Simulation summary

the gas-phase ligand exchange TaI5 + SiCl4 → TaClI4 + SiCl3I | PBE0-D3(BJ)//ωB97X-D3(BJ) (remark: not checked against measurements) | reaction enthalpy ΔH$_r$ (298 K) 3.9 kJ mol⁻¹